[r2SCAN on r2SCAN+rVV10 geometries] clean Ir(111) surface, surface Ir atom (bonded to 9 Ir, and to Ti of the adsorbate; level with the adsorbate-free surface's top heavy atom) beside intact adsorbed Ti(OMe)4, θ = 0.98 nm⁻²: Bader charge of Ir (ground state) = -0.37 e, Bader charge of Ir (with the core hole, counting its charge) = -0.49 e